Calculated properties

BaCoSiO4 in P63, No. 173 by r²SCAN+U -> number of electrons in occupied 2p states per O atom 5.3, barycentre of the filled part of the O 2p band referenced to the valence band edge E_v -3.04 eV